Simulation summary

According to r2SCAN meta-GGA, intermetallic Mn₂Fe(201̄) surface (C2/c) (terminated by Mn over Fe, Mn and Mn) has a surface formation energy of 2.14 J/m^2.
According to r²SCAN+rVV10, a random alloy of Ag₀.₁₃₃Pb₀.₈₆₇Se (Fm3̄m) has an average nearest-neighbor distance d(Pb–Se) of 3.04 angstrom and an average nearest-neighbor distance d(Ag–Se) of 2.93 angstrom.
At the HSE06 hybrid DFT level, the (11-20) surface of CaLaPS (R3m) (ending in CaLaPS over CaLaPS, from the bulk band edges) shows an E_vac − E_VBM of 4.45 eV.
At the HSE06 hybrid DFT level, a random alloy of GeS₁.₅Se₀.₅ (Fdd2) shows a calculated electronic band gap Eg with SOC included of 3.03 eV.
At the HSE06 hybrid DFT level, an As-site vacancy in RuAsSe (P2₁) (Wyckoff site 2a, x = 0.35, y = 0.63, z = 0.38) shows an ε(0/-1) − Ev of 0.95 eV and an Ec − ε(0/-1) of 0.74 eV.
At the r²SCAN with HSE06 band edges level, a substitutional In atom in hexagonal-diamond Ge (in the growth environment that most promotes this defect) shows a charge-state 0 formation energy (EF at the VB maximum) of 0.58 eV and a charge-state -1 formation energy (EF at the VB maximum) of 0.59 eV.
At the r2SCAN meta-GGA level, a defect pair of Ge-site Y and an O-site vacancy in alpha-quartz GeO₂ (P3₁21) shows a metastable ε(+1/0) − Ev of 2.75 eV.
At the r2SCAN meta-GGA level, the (10-10) surface of Ti2AlN (P63/mmc) (ending in 2 N over Ti2Al and, on the other side, ending in Ti2Al over Ti2Al) shows an average surface energy of 2.51 J/m^2 and an average of the principal surface stresses (mean of both faces, tension positive) of 0.1 N/m.